Simulation summary

BiCrNbO6 [Cmm2]
functional: r2SCAN+U
mean Bader charge (Bi): 2.33 e
mean Bader charge (Cr): 1.94 e
mean Bader charge (Nb): 2.86 e
mean Bader charge (O): -1.19 e

Ca3UN4 [P2/c]
functional: r²SCAN
mean Bader charge (Ca): 1.46 e
mean Bader charge (U): 2.45 e
mean Bader charge (N): -1.70 e